Ta (Im-3m), C_i defect, in equilibrium with CH4 and H2 at 1 bar each, compound phases excluded by r2SCAN+rVV10 on rescaled r2SCAN geometries (remark: the same calculation in r2SCAN missed its lab check on heats of solution; beyond the dilute limit, so only a formal value) → base-10 logarithm of the solid solubility of carbon at 100 °C in atoms per matrix atom 11.1, base-10 logarithm of the solid solubility of carbon at 400 °C in atoms per matrix atom 8.7, base-10 logarithm of the solid solubility of carbon at 800 °C in atoms per matrix atom 7.8
alpha-Al2O3 (R-3c), Si on Al's site next to a vacancy of Al, charge -2, atom: O with 3 Al at 1.76 to 1.84 Å, 2.1 Å from the defect by r²SCAN → net Bader charge on O in the ground state -1.64 e, Bader charge difference Δq of O (defective minus pristine crystal) 0.03 e
adsorbed O atom on amorphous Ta2O5 (4.7 OH/nm²), surface concentration 0.79E14 cm-2 by ωB97M-V//r2SCAN+rVV10 (remark: not checked against measurements; one small patch, and a learned potential made the glass; the surface is metastable, as it has a lower form; a bond of the surface opens) → binding energy to the surface (negative if bound) -2.01 eV, adsorption energy relative to ½ O2 0.66 eV
an isolated pair of neutral Ne and Pt atoms, lowest electronic state found, relative to the separate atoms by scalar-relativistic r2SCAN (remark: not checked against measurements; lacks spin-orbit coupling, which matters here) → interaction energy at a separation of 1.5 Å 7.315 eV, interaction energy at a separation of 1.6 Å 4.532 eV, interaction energy at a separation of 1.8 Å 1.971 eV, interaction energy at a separation of 2 Å 1.011 eV, interaction energy at a separation of 2.2 Å 0.419 eV, interaction energy at a separation of 2.4 Å 0.171 eV